DFT results

r2SCAN, intrinsic part, bands filled at 300 K predicts that HgSb2 (P-3m1, #164) has a spin Hall conductivity (r2SCAN) of 737 ħ/e S/cm and a r²SCAN intrinsic SHC for a spin current polarized along its flow direction of 225 ħ/e S/cm.

r2SCAN, intrinsic part, bands filled at 300 K gives Ta2YN4 (Pnma, #62) a spin Hall conductivity (r2SCAN) of -68 ħ/e S/cm and a r²SCAN intrinsic SHC for a spin current polarized along its flow direction of 63 ħ/e S/cm.

r2SCAN, intrinsic part, bands filled at 300 K gives Bi3TeS2 (P-3m1, #164) a spin Hall conductivity (r2SCAN) of 100 ħ/e S/cm and a r²SCAN intrinsic SHC for a spin current polarized along its flow direction of 146 ħ/e S/cm.

r2SCAN, intrinsic part, bands filled at 300 K predicts that Ni2TiSi (Fm-3m) has a spin Hall conductivity (r2SCAN) of 135 ħ/e S/cm and a r²SCAN intrinsic SHC for a spin current polarized along its flow direction of 0 ħ/e S/cm.

r2SCAN, intrinsic part, bands filled at 300 K predicts that Rh5Mo (P-62m, #189) has a spin Hall conductivity (r2SCAN) of 925 ħ/e S/cm and a r²SCAN intrinsic SHC for a spin current polarized along its flow direction of 554 ħ/e S/cm.

r2SCAN, intrinsic part, bands filled at 300 K gives SnNb (P63/mmc, #194) a spin Hall conductivity (r2SCAN) of -265 ħ/e S/cm and a r²SCAN intrinsic SHC for a spin current polarized along its flow direction of 2 ħ/e S/cm.

r2SCAN, intrinsic part, bands filled at 300 K predicts that Sc2SbS (R-3m, #166) has a spin Hall conductivity (r2SCAN) of -37 ħ/e S/cm and a r²SCAN intrinsic SHC for a spin current polarized along its flow direction of 20 ħ/e S/cm.

r2SCAN, intrinsic part, bands filled at 300 K predicts that Hf2Ge (P63/mmc) has a spin Hall conductivity (r2SCAN) of -445 ħ/e S/cm.